Simulation summary

[DFT-r2SCAN] Sc₈SbO₄(AsO₄)₇ (I4̄2m, #121), neutral O-site vacancy (V_O): change in total cell magnetization due to one vacancy = 0.00 μ_B
[DFT-r2SCAN] Ti₂CN (R3̄m, #166), neutral N-site vacancy (V_N): change in total cell magnetization due to one vacancy = 0.00 μ_B